compound	space group	case	functional	remark	result
Ti3MnRh4	P4/mmm	neutral Ti vacancy (next to 8 Rh and 6 Ti), 32-atom cell	DFT (PBEsol)	not the ground state	electronic density of states near the Fermi level (within about 0.4 eV) 0.714 states/eV per atom; DOS spin polarization near EF -14.52 %; total spin moment ms of the cell 16.59 Bohr magnetons; maximum spin magnetic moment on a single atom 3.670 Bohr magnetons
Ca2Pd4CuAs3	P-4m2	neutral point defect Ca_Pd (site 2 of 3), simulation box of 30 atoms	r2SCAN+SOC	-	electronic density of states near the Fermi level (within about 0.4 eV) 0.380 states/eV per atom
CaC6	P6_3/mmc	point defect Zr_Ca, on 1 of 8 sublattice sites	r2SCAN meta-GGA	-	electronic density of states near the Fermi level (within about 0.4 eV) 0.176 states/eV per atom
Lu5Ga3O	Fmmm	neutral point defect V_Ga (9-fold site), simulation box of 36 atoms	HSE06 hybrid DFT	-	electronic density of states near the Fermi level (within about 0.4 eV) 0.382 states/eV per atom
WRh3	C2/m	-	r2SCAN+D3(BJ)	-	electronic density of states near the Fermi level (within about 0.4 eV) 0.677 states/eV per atom
Co8Si	I4/mmm	point defect Fe_Co (next to 11 Co and 1 Si), on 1 of 24 sublattice sites	r2SCAN+rVV10	-	electronic density of states near the Fermi level (within about 0.4 eV) 0.762 states/eV per atom; DOS spin polarization near EF -62.11 %; total spin moment ms of the cell 42.74 Bohr magnetons; maximum spin magnetic moment on a single atom 2.860 Bohr magnetons
Ag5Cu2	I4/mmm	-	DFT (PBEsol)	-	electronic density of states near the Fermi level (within about 0.4 eV) 0.277 states/eV per atom
V3Pd2	I4/mmm	neutral O interstitial, 25-atom cell	DFT (PBEsol)	-	electronic density of states near the Fermi level (within about 0.4 eV) 0.844 states/eV per atom